AlH3(N(CH3)3) adsorbed on Al/Ni-terminated NiAl(110) precovered with 3.0 Me-amd per nm², 1.64 nm² cell, Me-amd: N,N'-dimethylacetamidinate
functional: optB88-vdW//rev-vdW-DF2
remark: the same calculation in rev-vdW-DF2 missed its lab check on clean surfaces
adsorption energy E_ads (negative = bound): -0.57 eV

V_O + Cl near the interface of a-HfO2 on a-SiO2, 0.3 Å from interface 1 on the amorphous HfO2 side
functional: HISS
remark: one site in one model; the same calculation in HSE06 missed its lab check
defect level (+1/-1) above EV of a-HfO2: 4.49 eV

aqueous cleavage of the Si-O bond of Si(CH3)(OH)2-OSiH3 (a cluster model of a low-k organosilicate) by water (helped by acetic acid), with 3 extra explicit water molecules and 1 M etchant, via an associative route
functional: r2SCAN-D4/SMD//B3LYP-D4
remark: this method missed its lab check
Gibbs free energy of activation ΔG‡ at 25 °C for the greatest climb from the reactants or any previously reached minimum: 79.6 kJ/mol
log10 of the Eyring rate constant per bond (s⁻¹) at 25 °C and 1 M etchant: -1.2

fluorinated monoclinic HfO2(-111), with 18.3 F per nm², surface Hf atom (bonded to 4 F and 4 O; 2.2 Å below the adsorbate-free surface's top heavy atom) beside intact adsorbed H2O, coverage 0.76 per nm²
functional: r2SCAN on r2SCAN+rVV10 geometries
remark: the surface is metastable, as it has a lower form; a bond of the surface opens
Bader charge on Hf in the ground state: 2.74 e
atoms-in-molecules (AIM) charge on Hf with the core vacancy present and its charge counted: 2.93 e

AlNi3 (Pm-3m), random substitution of aluminum by nickel, defect concentration 48% on the Al sublattice, 12.0 per 100 sites overall, FM starting configuration, frozen lattice, orientationally averaged
functional: LDA + Kubo-Greenwood on PBEsol geometries
remark: spin-orbit coupling, which is left out, would probably raise it; any ferromagnetism of this host is weak, and may not be real
single-spin-channel residual resistivity ρ0 (spin parallel to the initial magnetisation): 50 μΩ·cm
spin-down residual resistivity (spin antiparallel to the initial moments): 62 μΩ·cm

single germanium vacancy near the boundary between SiO2 and (110) Si0.75Ge0.25 pseudomorphically strained to silicon, at a depth of 6.5 Å in the Si0.75Ge0.25 from interface 2, with 1 Ge + 3 Si as nearest neighbors
functional: r²SCAN
remark: one site in one model; includes a wider rearrangement of the stack; the same calculation in HSE06 missed its lab check
effective electron correlation energy, U_eff, of the defect in charge state 0: 0.85 eV
effective electron correlation energy, U_eff, of the defect in charge state -1: 0.30 eV
effective electron correlation energy, U_eff, of the defect in charge state -2: 0.55 eV

bcc Mo symmetric tilt Σ9 (114)/[1-10] GB with Cr solute, solute coverage of one atom per 0.84 nm²
functional: r²SCAN
remark: not checked against measurements
free surface segregation energy E_seg (bulk Mo substitutional reference, most stable site on either fracture surface, exothermic negative): -0.76 eV

a shorted capacitor of tetragonal (P4mm) PbZr0.5Ti0.5O3 (001) between Pd(001) electrodes, 17 cation planes thick, ending in PbO, ordered alloy, fcc Pd strained to fit the film, single domain
functional: r2SCAN+rVV10
remark: not checked against measurements; an interface reacted
E⊥ in the film (normal to the film plane, negative if opposing P): 0.7 MV/cm

hydroxylated cubic bixbyite In2O3(111) (3.4 bridging OH/nm²), Si atom (in C3H9Si; bonded to 3 C, and to O of the surface) of reacted SiMe3Cl (split into C3H9Si (on O) and Cl (on In)), surface concentration Γ = 0.56 nm⁻²
functional: PBEsol ΔSCF on r2SCAN+rVV10 geometries
remark: its lab check passed, but had no case like this; other products may be lower
Si 2p3/2 BE (vs. E_vac of the adsorbate-free surface, one-point calibration to experiment): 104.27 eV

a bilayer of GaSe-type GaInSe2 (Se-Ga-In-Se from the bottom) in AbbA CaaC stacking, sites lettered from the bottom, anions in capitals
functional: optB86b-vdW
remark: not checked against measurements
E_VBM − E_vac (top side): -5.932 eV
conduction band edge with respect to the vacuum level above the slab: -4.934 eV

single Zn atom on free-standing monolayer 1H-WSe2 with one Se of the top layer substituted by O
functional: r2SCAN+rVV10
remark: not checked against measurements
penetration barrier from above, relative to the landing site: 4.09 eV
Eb(bottom→top) through the sheet, referenced to the landing site: 3.88 eV

rhombohedral Bi2Se3 (R-3m), I on Se's site, on the 6c site with 3 Bi neighbours at a mean 2.85 Å
functional: r2SCAN+rVV10
Bader charge on I for defect charge state q = +1: -0.36 e

the reaction Si2H6* + Cl* → SiH3SiH2* + HCl* on Si-terminated CoSi2(111) precovered with 9.0 Cl per nm², 1.12 nm² cell
functional: rev-vdW-DF2
remark: this method missed its lab check on clean surfaces' barriers; the surface itself rearranges; the layer rearranges into a higher form than its reference, and a lower one may exist; the barrier may be too high, as the path starts above the reactants' lowest state; may include a further rebuilding of the surface
activation barrier from reactants adsorbed at infinite separation: 2.33 eV

gaseous InMe(NCO), name: (isocyanato)(methyl)indium
functional: G0W0@ωB97X-D3(BJ)//ωB97X-D3(BJ)
remark: not checked against measurements
IE of occupied level 1, numbered from the top with degenerate levels merged: 8.1 eV
IE of occupied level 2, numbered from the top with degenerate levels merged: 10.4 eV
IE of occupied level 3, numbered from the top with degenerate levels merged: 10.7 eV
IE of occupied level 4, numbered from the top with degenerate levels merged: 11.2 eV
IE of occupied level 5, numbered from the top with degenerate levels merged: 12.0 eV
IE of occupied level 6, numbered from the top with degenerate levels merged: 14.6 eV

Ge(111), with one H on each top Ge atom, etch step (*Ge)SiCl3 + HCl(g) → *GeH + SiCl4(g) (HCl breaking the last Si-Ge back bond), 1.25 nm² cell
functional: HSE06-D3(BJ)//r2SCAN+rVV10
remark: not checked against measurements
reactant adsorption energy (negative if bound): -0.24 eV
ΔE_rxn with reactants and products at infinite separation: -0.03 eV
reaction energy from separated reactants to adsorbed products: -0.42 eV
desorption energy E_des of the volatile product: 0.40 eV

Si-Si bond cleavage in Si(OH)3-SiH(SiH3)2 (a cluster model of silicon) by HF2⁻ in aqueous solution, with 3 extra explicit water molecules and 1 M etchant, via an associative route
functional: ωB97M-V/C-PCM//B3LYP-D4
remark: this method missed its lab check; the change with temperature is unreliable
log10 of the Eyring rate constant per bond (s⁻¹) at 80 °C and 1 M etchant: 4.1

amorphous Si3N4 substrate covered with NH2 at 4.3 per nm² and NH at 4.3 per nm², etch step (*N)2SiF2 + HF(g) + HF(g) → (*N)SiF3 + *NH + HF(g) (HF breaking the Si-N back bond, with a second HF as the proton's relay; once the site has reacted with 1 HF), attack on the 1.71 Å bond of the Si with pre-reaction bonds to F (1.59, 1.60 Å) and N (1.71, 1.73 Å), in a cell of 1.16 nm²
functional: transition-state theory on r2SCAN+rVV10
remark: this method missed its lab check on barriers; a higher saddle may lie on the way; a proton is already shared or passed in the adsorbed state; its edge-sharing tetrahedra may be unusually reactive; one patch of a glass that a learned potential made; one site of one small amorphous model; the surface is metastable, as it has a lower form
log10 of the forward rate constant (s⁻¹) at 25 °C, starting from the adsorbed reactant: -6.8
log10 of the forward rate constant (s⁻¹) at 250 °C, starting from the adsorbed reactant: 1.6
log10 of the forward rate constant (s⁻¹) at 600 °C, starting from the adsorbed reactant: 6.0

amorphous Ga-Zn oxide (Ga:Zn = 1:1), Zn atom (bonded to 4 O; to 5 O without the defect; 1.83 Å from the defect) at an O vacancy (charge 0; the missing O was bonded to 1 Ga and 3 Zn; nearest metals Zn at 1.4 Å, Zn at 1.8 Å, Zn at 2.1 Å, Ga at 2.2 Å and Ga at 3.5 Å)
functional: r²SCAN
remark: such values missed their lab check; a learned potential made the glass; the sign means little, as η is near 1
zinc-67 quadrupolar coupling C_Q: -9.6 MHz
quadrupolar asymmetry parameter ηQ: 0.92

ligand exchange Rh(acac)(COD) + SiH2I2 → Rh(COD)I + SiH2IOC(CH3)(CHC(CH3)(O)) in the gas phase, acac: acetylacetonate, cod: 1,5-cyclooctadiene
functional: ωB97M-V//ωB97X-D3(BJ)
Eckart transmission coefficient for the highest-energy transition state at 100 °C: 1
Eckart transmission coefficient for the highest-energy transition state at 200 °C: 1
Eckart transmission coefficient for the highest-energy transition state at 300 °C: 1
Eckart transmission coefficient for the highest-energy transition state at 400 °C: 1

aqueous H2O2/H3O⁺ oxidation of the Ge-Si bond in the SiGe model cluster GeH2(SiH3)-SiH3, 3 more explicit waters, c(etchant) = 1 mol/L, etchant preassembled, oxidation in one step
functional: PBE0-D3(BJ)/SMD//B3LYP-D4
remark: this method missed its lab check; the change with temperature is unreliable; ωB97M-V's barriers for Ge and SiGe are far above those from measured etch rates
common logarithm of the transition-state theory (TST) rate per bond per second with 1 molar pre-associated etchant at 80 °C: -6.5

InAs(110) clean surface, reaction SiH4(g) → SiH3* + H* (dissociative adsorption; SiH3 goes to the As atom and H to the In atom) at two bonded surface atoms (bare In and bare As), 1.57 nm² simulation cell
functional: HSE06-D3(BJ)//r2SCAN+rVV10
remark: r2SCAN+rVV10 missed its lab check on barriers
activation energy with respect to the adsorbed reactant: 1.25 eV
energy of the transition state above the separated reactants: 0.82 eV
activation energy for the back reaction: 0.28 eV
overall kinetic barrier (largest cumulative energy climb between any state and a later one): 1.25 eV

amorphous InGaO_x (In/Ga = 3/1), O atom (bonded to 4 In; 3.46 Å from the defect) at an O vacancy holding one H (charge -1; as H on metal; the missing O was bonded to 4 In; nearest metals In at 1.7 Å, In at 2.3 Å, In at 2.4 Å, In at 2.7 Å and In at 3.2 Å)
functional: HSE06 on r2SCAN geometries
remark: such values missed their lab check; a learned potential made the glass; it may ionize in a larger cell; metals trap two of the electrons, and in HSE06 such forms are almost never as stable as charge +1; the sign means little, as η is near 1
C_Q (e²qQ/h) of ¹⁷O: 2.25 MHz

the reaction Ti(CH3)Cl3* + H* → TiCl3* + CH4* on Si/Ti-terminated C54-TiSi2(131) (axes a < b < c)
functional: harmonic transition-state theory on RPBE//rev-vdW-DF2
log10 of the forward rate constant in site⁻¹ s⁻¹ at 200 °C and unit coverages: 6.5
log10 of the forward rate constant in site⁻¹ s⁻¹ at 300 °C and unit coverages: 7.7
log10 of the forward rate constant in site⁻¹ s⁻¹ at 400 °C and unit coverages: 8.5
log10 of the reverse rate constant in s⁻¹ at 300 °C, per site at unit coverages: -7.4

missing N atom near the interface of a Si3N4 film on Si(111), within a-Si3N4, 2.4 Å beyond interface 1, first shell of 3 Si
functional: HSE
remark: one site in one model; one charge is only metastable; the defect moves or rebonds away from this site; this method missed its lab check; includes rebonding
configuration-coordinate difference ΔQ between the 0 and -1 charge states: 9.3 amu^½ Å

a-InGaZnO4, Ga atom (neighbours O at 1.79, 1.83, 1.85 and 1.89 Å; nearest metal Ga at 2.90 Å; 4.58 Å from the defect) at an O vacancy holding one H (charge 0; as H on metal; the missing O was bonded to 1 Ga and 2 Zn; nearest metals Zn at 1.8 Å, Ga at 1.9 Å, Zn at 2.0 Å, Zn at 2.7 Å and Zn at 3.3 Å)
functional: HSE06 on r2SCAN geometries
remark: not checked against measurements; a learned potential made the glass; it may ionize in a larger cell; this method's Ga and In couplings were 30 to 70% too small in two measured radicals; the isotropic part lacks core polarization; this form is never the stable one in HSE06
A_iso(⁶⁹Ga): 125 MHz
smallest-magnitude principal value of the ⁶⁹Ga hyperfine tensor: 121 MHz
⁶⁹Ga hyperfine coupling Ayy (intermediate-magnitude principal value): 121 MHz
⁶⁹Ga HFC tensor principal value of greatest magnitude: 132 MHz

m-Hf0.5Zr0.5O2 (111) slab in vacuum (P21/c, 6 cation layers), Hf and Zr on alternating cation planes, unpassivated surfaces, 2 La_Hf and 1 V_O per 49 Å² supercell, dopants in the next-to-outermost cation layer
functional: one-shot HSE06 on r2SCAN+rVV10 orbitals and geometries
remark: not checked against measurements
E_sol (from h-La2O3, releasing m-HfO2): 0.038 eV per La

aqueous cleavage of the Si-O bond of Si(OSi(OH)3)(OH)2-OSi(OH)3 (a cluster model of SiO2) by water (helped by H3PO4), 3 additional explicit water molecules, 1 M etchant, associative pathway, not the lowest path found
functional: r2SCAN-D4/SMD//B3LYP-D4
remark: this method missed its lab check
Gibbs free energy of activation ΔG‡ at 25 °C for the greatest climb from the reactants or any previously reached minimum: 74.7 kJ/mol

amorphous In-Ga-Zn oxide (In:Ga:Zn = 3:1:1), O atom (bonded to 3 In and 1 Ga at 1.94 to 2.26 Å), defect-free, quenched sample 5
functional: LAK on r2SCAN geometries
remark: such values missed their lab check; a learned potential made the glass
C_Q (e²qQ/h) of ¹⁷O: 2.13 MHz

wurtzite AlN (P63mc), O on N's site next to Zr on Al's site, charge +1, spin 1/2, about Cs symmetry, nucleus: N with 4 Al at 1.90 to 2.00 Å and 1 Zr at 2.69 Å, 2.69 Å from the atom with the most spin
functional: PBEsol on HSE06 geometries
isotropic ¹⁴N hfcc: 3.64 MHz
nitrogen-14 anisotropic hyperfine parameter (A∥ − a)/2: 0.90 MHz
CQ(¹⁴N): 0.77 MHz
Voronoi spin population of the atom: 0.029 electrons

shorted MIM capacitor with a wurtzite Al0.67Sc0.33N(0001) dielectric and Pt(111) electrodes, 8 cation planes thick, ordered alloy with zigzag chains of the rarer cation, fcc Pt strained to fit the film, abrupt single-domain model, with Al in place of the metal of the electrode's first plane at its top interface
functional: r2SCAN+rVV10
remark: not checked against measurements; an electrode reconstructed; such voltages were far off in lab checks, mostly with the wrong sign
built-in potential at zero displacement field (top minus bottom electron barrier): -0.21 V

TiSi (Pnma), Mg diffusing by the vacancy mechanism, on the Si site, paired with a V_Si, axes b < c < a, rich limits from the pure elements or spontaneous vacancy formation, competing phases ignored
functional: r²SCAN
remark: this method missed its lab check; an upper bound; diffusion in real samples may be far faster
Ea for diffusion, equilibrium cv, Ti-rich: 4.11 eV
Ea for diffusion, equilibrium cv, Si-rich: 5.72 eV

Ir(111) (clean surface), ordered monolayer of the phosphonic acid C6H7O3P (R-PO(OH)2 → RPO3H* + ½ H2, R = phenyl), grafting density 4.49 molecules/nm², 2 per simulation cell
functional: rev-vdW-DF2
remark: this kind of calculation missed its lab check; such changes were mostly too negative
work function change upon coating: -2.55 eV